First-principles data

crystal, symmetry, case, experimental value, theory, result
Li8ZrSnO8, Amm2, -, -, HSE06, D_calc 3.445 g/cm³; average nearest-neighbour interatomic distance 1.947 angstrom; unit-cell parameter a 6.376 angstrom; lattice parameter b 8.152 angstrom; lattice constant c 7.296 angstrom; mean bond length between the Zr site and its 4 nearest neighbours 1.971 angstrom
O6 Pb3 W1, "Fm-3m, cubic", -, -, r2SCAN, D_calc 9.390 g/cm³; average nearest-neighbour interatomic distance 2.191 angstrom; unit-cell parameter a 8.607 angstrom; mean first-shell distance at the Pb site 2.919 angstrom
Mo4Ru5Ag, C2/m, -, -, r2SCAN, D_calc 11.29 g/cm³; average nearest-neighbour interatomic distance 2.624 angstrom; unit-cell parameter a 13.96 angstrom; lattice parameter b 3.948 angstrom; lattice constant c 5.406 angstrom; conventional-cell β 100.4 °
Au4 S4 Zr1, "I-42m, tetragonal", -, -, r2SCAN, D_calc 8.213 g/cm³; average nearest-neighbour interatomic distance 2.508 angstrom; unit-cell parameter a 5.956 angstrom; lattice constant c 11.48 angstrom; mean bond length between the Au site and its 4 nearest neighbours 2.549 angstrom
BiInSe2Te, R-3m, -, -, HSE06+D3, D_calc 6.916 g/cm³; average nearest-neighbour interatomic distance 2.829 angstrom; unit-cell parameter a 4.134 angstrom; lattice constant c 59.32 angstrom; mean bond length between the In site and its 6 nearest neighbours 2.896 angstrom
MoCo4Pt, F-43m, +2% biaxial strain in the (001) plane, -, PBEsol, D_calc 12.30 g/cm³; average nearest-neighbour interatomic distance 2.435 angstrom; shortest bond length from Mo to its first coordination sphere 2.676 angstrom; distance from Mo to its farthest first-shell neighbor 2.849 angstrom; relative change in the (001) interplanar spacing -1.543 %
V2CrP6, P6/mmm, -, -, PBEsol, D_calc 5.054 g/cm³; average nearest-neighbour interatomic distance 2.398 angstrom; unit-cell parameter a 7.330 angstrom; lattice constant c 2.398 angstrom; mean bond length between the P site and its 3 nearest neighbours 2.413 angstrom
I1 Na1 O3, "Pm-3m, cubic", -, "I1 Na1 O3 (orthorhombic, Pnma): density 4.277 g/cm³", PBEsol, D_calc 4.718 g/cm³; average nearest-neighbour interatomic distance 2.228 angstrom; unit-cell parameter a 4.114 angstrom; mean bond length between the I site and its 6 nearest neighbours 2.057 angstrom
Co2 O4 Pd1 Si1, "Fmm2, orthorhombic", -, -, HSE06, D_calc 5.515 g/cm³; average nearest-neighbour interatomic distance 1.795 angstrom; unit-cell parameter a 6.600 angstrom; lattice parameter b 6.742 angstrom; lattice constant c 8.563 angstrom; mean bond length between the Pd site and its 2 nearest neighbours 2.114 angstrom
NbMn3Te4, P-43m, -, -, PBEsol, D_calc 5.889 g/cm³; average nearest-neighbour interatomic distance 2.667 angstrom; unit-cell parameter a 6.005 angstrom; mean bond length between the Mn site and its 6 nearest neighbours 2.771 angstrom
Ge2 Hf2 Si1 Ti3 Zr1, "Amm2, orthorhombic", -, -, r2SCAN, D_calc 8.017 g/cm³; average nearest-neighbour interatomic distance 2.664 angstrom; unit-cell parameter a 3.713 angstrom; lattice parameter b 12.17 angstrom; lattice constant c 7.013 angstrom; mean bond length between the Hf site and its 11 nearest neighbours 2.970 angstrom
Co6 Ni1 Ru1, "Pmm2, orthorhombic", -, -, PBEsol, D_calc 9.917 g/cm³; average nearest-neighbour interatomic distance 2.435 angstrom; unit-cell parameter a 2.490 angstrom; lattice parameter b 7.978 angstrom; lattice constant c 4.327 angstrom; mean bond length between the Ni site and its 12 nearest neighbours 2.493 angstrom